First-principles data

Calculations on a free-standing (101) slab of tetragonal (P42/nmc) ZrO2 with 6 cation layers (indexed using lattice constants 3.6 × 3.6 × 5.2 Å, uncoated, 1 V_O and 1 Zr-site Sr per lateral cell of 45 Å², dopants confined to the outermost cation plane) with r2SCAN on r2SCAN+rVV10 geometries (remark: not checked against measurements) yield a ΔE_sol (host + rock-salt SrO → doped host + monoclinic ZrO2) of -1.767 eV per Sr and a change in vacuum-level offset upon doping (face nearer the dopants minus far face) of -0.79 eV.
Calculations on a substrate-free Hf0.5Zr0.5O2 film with a thickness of 6 cation layers, cut parallel to the (001) plane of the polar Pca21 crystal (polar axis c, Hf and Zr in alternate planes, 1×2 cell, with 2 × (OH⁻ added on the positive face and H⁺ added on the negative face), doped with 1 Sr for Hf and 1 O vacancy per 53 Å² cell, dopants in the middle layers) with r2SCAN on r2SCAN+rVV10 geometries (remark: not checked against measurements; the doped film is only metastable) yield a ΔE_sol (host + rock-salt SrO → doped host + monoclinic HfO2) of -0.043 eV per Sr.